According to HSE06, LaNiO2 [P4/mmm] (-1.6% biaxial strain in the (001) plane) (remark: doubtful) has a magnetic moment of 0.23 μ_B/atom. According to PBEsol, Mg2V3O8 [P63mc] has a magnetic moment of 0.23 μ_B/atom. According to r2SCAN, TaTi2Fe3Co3Si3 [Imm2] has a magnetic moment of 0.33 μ_B/atom. At the PBEsol+D3(BJ)+U+SOC level, Bi2 Eu3 [P-3m1, #164] shows a magnetic moment of 4.19 μ_B/atom. At the PBEsol level, Cr2 N1 O1 Sc4 Zr2 [I4/mmm, #139] shows a magnetic moment of 0.54 μ_B/atom. According to HSE06, HfVS2Te2 [P-6m2] has a magnetic moment of 0.17 μ_B/atom. According to PBEsol, Ce2 H4 Te1 [R-3m, #166] has a magnetic moment of 0.29 μ_B/atom. According to PBEsol+SOC, Cr1 Ni5 [Cmmm, #65] has a magnetic moment of 0.25 μ_B/atom. At the rSCAN level, MgVO3 [Cmcm] (-2% uniaxial strain along [001]) shows a magnetic moment of 0.20 μ_B/atom. At the PBEsol+U level, Ba1 Co2 F6 [P-31m, #162] shows a magnetic moment of 0.67 μ_B/atom. At the PBEsol+SOC level, PdCo8 [I4/mmm] (+1% biaxial strain in the (001) plane) shows a magnetic moment of 1.52 μ_B/atom. At the AM05 level, Ba2 Cr1 O5 S1 Sb1 [I4mm, #107] shows a magnetic moment of 0.30 μ_B/atom. At the HSE06 level, Er1 K1 S2 [R-3m, #166] (remark: not the ground state) shows a magnetic moment of 0.75 μ_B/atom. At the HSE06 level, Cu1 Ni1 O2 [Pmmm, #47] (remark: doubtful: it relaxed to a cell whose proportions differ from the given one's by over 8%) shows a magnetic moment of 0.25 μ_B/atom. At the HISS level, Ga1 In1 Mo2 O8 [Imm2, #44] shows a magnetic moment of 0.17 μ_B/atom. At the r2SCAN level, Fe5 S4 [I4/m, #87] shows a magnetic moment of 1.89 μ_B/atom. According to mBEEF, Co1 Pd2 Pt2 [I4mm, #107] has a magnetic moment of 0.63 μ_B/atom. At the PBEsol level, Mo1 Ni3 [R-3m, #166] shows a magnetic moment of 0.23 μ_B/atom. At the r2SCAN level, Cl3 K1 V1 [P6_3/mmc, #194] (remark: not the ground state) shows a magnetic moment of 0.60 μ_B/atom. According to PBEsol+SOC, PtNi5 [P-6m2] (-0.75% biaxial strain in the (0001) plane) has a magnetic moment of 0.59 μ_B/atom. At the HSE06 level, Al2 Co3 Cu1 [P4mm, #99] ((001) biaxial strain, ε = -1.5%) shows a magnetic moment of 0.87 μ_B/atom. At the r2SCAN level, Co3 Rh1 [Pm-3m, #221] shows a magnetic moment of 1.73 μ_B/atom. At the PBEsol level, Cl6 Fe1 In1 [P-1, #2] shows a magnetic moment of 0.00 μ_B/atom. At the r2SCAN level, Co1 Ni1 Ru1 W1 [Pmmm, #47] ((001) biaxial strain, ε = +2%) shows a magnetic moment of 0.32 μ_B/atom.